First-principles data

Task: estimate the r2SCAN result for Cl substituting for Al at the Σ3 (111)[1-10] symmetric tilt grain boundary in CsCl-type IrAl (one solute atom per 0.62 nm²) (remark: not checked against measurements).
Answer: impurity segregation energy at the most favourable site with respect to a substitutional lattice site in bulk IrAl (negative = exothermic) -2.12 eV